Simulation summary

mercury magnesium selenide (Hg3Mg2Se5) in R3m was studied in r2SCAN meta-GGA, where its average volume per atom equals 28.2 Å³ per atom.

Within r2SCAN meta-GGA, AlSr2O3H in I4mm (-1.5% (110) biaxial strain) is found to have an average volume per atom of 12.6 Å³ per atom.

Within SCAN+rVV10, zirconium titanium platinum silicide (ZrTi2Pt3Si3) in P3m1 (+2% (0001) biaxial strain) is found to have an average volume per atom of 17.6 Å³ per atom.

Within DFT (PBEsol), Sc4SbTe4 in C2/m (uniaxial [001] strain of -3%) is found to have an average volume per atom of 26.2 Å³ per atom.

magnesium beryllium telluride (Mg2BeTe3) in Cc was studied in DFT (PBEsol), where its average volume per atom equals 29.1 Å³ per atom.

Within HSE06 hybrid DFT, B4N3P in Pm is found to have an average volume per atom of 7.2 Å³ per atom.

Within r2SCAN meta-GGA, BaAg2As4 in Fddd is found to have an average volume per atom of 25.4 Å³ per atom.

Within DFT (PBEsol), Ba3SiSe5 in I4/mcm is found to have an average volume per atom of 29.0 Å³ per atom.

Cd2GeS4 in I-42m was studied in r2SCAN meta-GGA, where its average volume per atom equals 25.4 Å³ per atom.

Sn3GeS2Se6 in P3m1 (-1.6% (0001) biaxial strain) was studied in HSE06+D3(BJ), where its average volume per atom equals 22.6 Å³ per atom.

Al2Ga2InP3Sb2 in Cm was studied in DFT (PBEsol), where its average volume per atom equals 24.2 Å³ per atom.

Within mBEEF, yttrium palladium arsenide (YPdAs) in P6_3mc is found to have an average volume per atom of 19.9 Å³ per atom.